crystal	symmetry	case	method	remark	result
Pd$_{2}$ZrBaSb$_{2}$	P$\bar{3}$m1	-	PBEsol	-	calculated band gap 0.00 eV
CoTi$_{3}$Hf$_{3}$SeS	P$\bar{6}$	(0001)-plane biaxial strain: +1.6%	PBEsol	-	density of states within about 0.2 eV of the Fermi level 0.599 states/eV per atom; energy relative to the unstrained cell 6.042 meV/atom; mean in-plane stress, positive in tension 3.457 GPa
NiTa$_{5}$	C2/m	-	PET-OMat-S (machine-learned potential)	-	shear modulus (Hill average) 56.54 GPa; Young's modulus (Hill average) 154.8 GPa; energy relative to the P4/mmm structure -2.25 meV/atom; Poisson's ratio (Hill average) 0.369; longitudinal speed of sound in a polycrystal 4.183 km/s; transverse speed of sound in a polycrystal 1.905 km/s
Ca$_{2}$SrBaSb$_{2}$O	I4mm	-	SevenNet-l3i5 (machine-learned potential)	without LO-TO splitting	top optical phonon 265 cm-1
ZnAu$_{6}$Sc	P4/mmm	-	r2SCAN	-	density of states within about 0.2 eV of the Fermi level 0.438 states/eV per atom
Sn$_{3}$AuSr	I4mm	-	HSE06	doubtful: it includes the strain energy of another functional's geometry	energy of formation -0.42 eV/atom
Co$_{2}$La$_{2}$Mg	Cmmm	uniaxially strained by +2.4% along [001]	PBEsol	-	density of states within about 0.2 eV of the Fermi level 1.130 states/eV per atom; spin polarisation near the Fermi level -28.13 %; largest spin moment on one atom 0.879 μB; energy relative to the unstrained cell 1.342 meV/atom; uniaxial stress, positive in tension 1.034 GPa
AuPF6	F-43m	-	RPA@r2SCAN	doubtful: it includes the strain energy of another functional's geometry	energy relative to the Fm-3m structure -29.39 meV/atom
ordered V$_{2}$In$_{0.5}$Al$_{0.5}$C	P$\bar{6}$m2	-	r2SCAN	-	lattice constant a 2.951 Å; lattice constant c 13.33 Å; density 6.108 g/cm³; mean distance to the nearest neighbour 2.219 Å; shortest distance from C to its first shell of neighbours 2.015 Å; longest distance from C to its first shell of neighbours 2.028 Å
Pt$_{5}$Mo$_{3}$	P4/mmm	-	HSE06	-	energy of formation -0.36 eV/atom
V$_{4}$Ti$_{3}$Nb$_{2}$	P$\bar{3}$m1	-	AM05	-	calculated band gap 0.00 eV
TiTa$_{2}$Ge$_{3}$C$_{6}$	P3m1	-	r2SCAN	-	energy of formation 0.16 eV/atom